DFT results

According to PBEsol, Ba2ZnMoO6 [Fm-3m] has a bulk modulus B_0 of 142 GPa.
At the PET-OMAD-S (machine-learned potential) level, SrYAl4 [F-43m, #216] shows a bulk modulus B_0 of 61 GPa.
According to PET-OMAD-S (machine-learned potential), HfPt2Cu [I4/mmm] has a bulk modulus B_0 of 209 GPa.
At the r2SCAN level, Pd6HfSn [Fm-3m] shows a bulk modulus B_0 of 184 GPa.